DFT results

bare TiN film surface, (100) orientation, reaction TiCl3* → TiCl2* + Cl* (further dissociation; following TiCl4 → TiCl3* + Cl*; the grafted Ti is bonded to one N of the surface), 1.16 nm² surface cell by transition-state theory on rev-vdW-DF2//r²SCAN+rVV10 (remark: not checked against measurements) => log k (base 10, s⁻¹), 100 °C -2.1, log k (base 10, s⁻¹), 200 °C 1.0, log k (base 10, s⁻¹), 300 °C 3.1, log k (base 10, s⁻¹), 400 °C 4.5
a shorted capacitor of polar (Pca21) Hf0.5Zr0.5O2 (111) between Ir(111) electrodes, 6 cation planes thick, ordered alloy, fcc Ir strained to fit the film, abrupt single-domain model, polarization counted from cubic fluorite, with 1 O removed for each outermost cation at its top interface, polarized away from the top interface by PBEsol with a finer k-mesh on r²SCAN+rVV10 geometries (remark: the same calculation in HSE06 missed its lab check) => EC − EF at the interface that the polarisation points away from 1.37 eV, EC − EF at the interface that the polarisation points towards 1.87 eV, Schottky barrier for holes ΦBp (P away from the contact) 2.64 eV, depth of the valence-band maximum below the electrode Fermi level (P toward the interface) 2.14 eV
hydroxylated m-HfO₂(001) (7.6 bridging OH nm⁻²), reaction O-H* + O-Mg(C5H5)* → (O)2Mg* + CpH (later ligand exchange; following O-H* + MgCp2 → O-Mg(C5H5)* + CpH; the grafted Mg is bonded to two O and one OH of the surface), 1.06 nm² supercell by r²SCAN+rVV10 => ΔE_ZPE for the activation barrier -0.11 eV, zero-point contribution to the reaction energy, products at infinite separation -0.02 eV
O vacancy with added F near the amorphous HfO₂/amorphous Al₂O₃ interface, 1.9 angstroms inside the HfO₂ (amorphous) from interface 1 by HSE06 (remark: one site in one model; a nearby site is lower; a lower state of another sort isn't counted; not checked against measurements) => Eb(F) at constant q = +1 (vs. free F atom, Eb > 0 means bound) 7.02 eV
reaction Al(CH3)3* → Al(CH3)2* + CH3* on Al-terminated RuAl(100) precovered with 1.9 dmbd per nm², 1.61 nm² cell, dmbd: 2,3-dimethylbutadiene by optB88-vdW//rev-vdW-DF2 (remark: this method puts whole depositions too far uphill; the program warned about an electronic state) => reaction energy at infinite separation of the adsorbed species -0.09 eV
silicon-I, complex formed by a substitutional Bi impurity and a substitutional Pt impurity, M_tot = 1 μ_B at q = 0, M_tot = 0 μ_B at q = -1, metastable state at q = -1 by DD-r²SCAN (remark: the spin is unsure; such barriers missed their lab check, and real ones can be far lower) => activation barrier for capture of an electron at charge 0, Marcus model 0.15 eV, Marcus barrier for hole capture in charge state -1 2.30 eV
near-interface hydrogen interstitial in a-HfO₂/ML-WSe₂, site 0.4 Å deep in the WSe₂ monolayer from interface 2, bound to 1 O (charge +1) or to 1 Hf (charge -1) by HSE06+D3(BJ) (remark: one site in one model; its depth differs with its charge; this method missed its lab check) => Hubbard U of the defect level, U_eff, with q = 0 as the middle charge state -2.72 eV
reaction Ru(CH2CHCHCH2)(PhEt)* + O* → Ru(CH2CHCCH2)(PhEt)* + OH* on Ru(10-15) precovered with 5.9 O per nm², 1.69 nm² cell, PhEt: ethylbenzene by harmonic transition-state theory on optB88-vdW//rev-vdW-DF2 (remark: the same calculation in rev-vdW-DF2 missed its lab check on clean surfaces' barriers; the layer rearranges into a higher form than its reference, and a lower one may exist; the search may have missed a lower arrangement of the layer; may be too fast, as any rise to the separated fragments isn't counted) => log10 k_fwd (s⁻¹ per site, unit coverages) at 200 °C -5.1, log10 k_fwd (s⁻¹ per site, unit coverages) at 300 °C -1.9, log10 k_fwd (s⁻¹ per site, unit coverages) at 400 °C 0.3
C (Fd-3m), Be on C's site next to N on C's site, charge +1, spin 1, about C3v symmetry, nucleus: C with 4 C at 1.53 to 1.55 Å, 2.42 Å from the atom with the most spin, mean of 3 alike by r²SCAN on HSE06 geometries => atomic spin population (Voronoi partitioning) 0.029 electrons
β-Si₃N₄(0001) surface terminated with 6.0 NH₂ and 6.0 NH per nm², band of the wag of NH2 bonded to Hf and Si (mixed with the skeletal bend at Si bonded to four N; the lower in wavenumber of 2 such; one mode per cell) at the reacting site after the step N-HfCl(NH2)2* + NH3 → N-Hf(NH2)3* + HCl (earlier: HfCl4 binds at N-H and loses Cl as HCl, then NH3 replaces the grafted group's Cl with NH2, releasing HCl (twice)), cell area 1.5 nm² by r²SCAN+rVV10 (remark: the product may have lower forms; less sure, as it couples to atoms that were held) => weight of the assigned motion in the band 38 %
amorphous In-Zn mixed oxide with a molar In-to-Zn ratio of 1:5, Zn atom (bonded to 4 O; 2.39 Å from the defect) at interstitial H (charge +1; as a hydroxyl; nearest metals Zn at 2.4 Å, Zn at 2.5 Å, Zn at 2.5 Å, Zn at 2.6 Å and In at 2.7 Å) by LAK on r²SCAN geometries (remark: such values missed their lab check; a learned potential made the glass; the sign means little, as η is near 1) => ⁶⁷Zn NMR quadrupolar coupling parameter C_Q 19.0 MHz
ceria (CeO₂) (Fm-3m, No. 225), Be-for-Ce substitution by DD-RSH-CAM => most positive thermodynamically stable charge state 4 e, minimum stable charge state -2 e